Q: What does GLLB-SC give for the (001) surface of BiS2 (C2/m) (4.4 Å film)?
A: The computed direct band gap is 3.037 eV.

Q: What does PBEsol give for a (100) film of zinc(II) oxide (about 11 Å thick, with Cd for the outermost Zn)?
A: The computed direct band gap is 0.659 eV.

Task: estimate the HSE06@PBE result for the (11-20) surface of KAsF6 (R-3) (3.7 Å film).
Answer: computed direct band gap 8.378 eV

Task: estimate the HSE06@PBE result for the GaInO<sub>3</sub>(0001) surface (R-3, no. 148) (19.1 Å film).
Answer: computed direct band gap 3.071 eV
In the lab, bulk GaInO3 (β-Ga2O3 type, C2/m) shows a band gap of 3.3 eV (approximate).

Q: What does HSE06 give for the Sr<sub>2</sub>PH(11-20) surface (P3m1, no. 156) (4.4 Å film)?
A: The computed direct band gap is 2.066 eV.

Task: estimate the LAK result for the In<sub>3</sub>AsSb<sub>2</sub>(100) surface (I-4m2, no. 119) (6.8 Å film).
Answer: computed direct band gap 0.868 eV

Task: estimate the PBE result for the (100) surface of Na3AsSe4 (P-421c) (7.4 Å film).
Answer: computed direct band gap 1.544 eV

Q: What does HSE06@PBE give for the Al<sub>6</sub>P<sub>4</sub>SbAs(010) surface (Cm, no. 8) (17.9 Å film)?
A: The computed direct band gap is 1.740 eV.